## cubic yttrium oxide (space group No. 206), O-vacancy-assisted migration of O-site F, path: the lowest for long-range travel, charge +1
r²SCAN results
remark: a rival form or path lies close; not checked against measurements
migration barrier at a hydrostatic volumetric strain of -1.5%: 2.063 eV
migration barrier at a hydrostatic volumetric strain of +1.5%: 2.073 eV
diffusion barrier with -2% equibiaxial strain applied in the (001) plane (most favourable orientation): 1.953 eV
Em under [110] uniaxial stress at -1% strain (most favourable orientation): 2.038 eV
Em under [110] uniaxial stress at +1% strain (most favourable orientation): 2.014 eV

## polar orthorhombic (Pca21) HfO2 with Al on 6.25% of the cation sites and compensating vacancies on 1.56% of the O sites, clamped to the polar phase's (001) plane at -1% biaxial strain, in its own lowest orientation, one quasi-random Hf30Al2O63 cell
LDA results
remark: not checked against measurements
shortest axis of the pseudocubic unit cell: 4.909 Å
length of the middle pseudocubic axis: 5.020 Å
long-axis lattice parameter of the pseudocubic cell: 5.115 Å